Computed values

A15 V3Au; DFT-HSE06; DOS within ~0.4 eV of E_F: 0.833 states/eV per atom
Ta2WS6 in C2/m; r²SCAN+D3(BJ); DOS within ~0.4 eV of E_F: 0.295 states/eV per atom
Hf2Nb2Ti3C7 in R-3m; DFT-PBEsol; DOS within ~0.4 eV of E_F: 0.225 states/eV per atom; Voigt–Reuss–Hill shear modulus: 201.9 GPa; polycrystalline Young's modulus (Hill): 486.1 GPa; elastic stiffness coefficient c11: 538.1 GPa; elastic stiffness coefficient c12: 135.1 GPa; elastic stiffness coefficient c13: 149.5 GPa
CaCu2GaGe in Imm2, neutral Cu-on-Ge antisite, 25-atom cell; DFT-PBEsol; DOS within ~0.4 eV of E_F: 0.420 states/eV per atom